Computed values

According to PBEsol on HSE06 geometries, B on Ga's site next to a vacancy of Ga in zinc-blende GaAs in F-43m (charge -1, spin 1, about Cs symmetry, nucleus: As with 1 B at 2.12 Å and 2 Ga at 2.50 Å, with the most spin) has an eQV_zz/h at the ⁷⁵As nucleus of 28.5 MHz and a local spin population from Voronoi analysis of 0.293 electrons.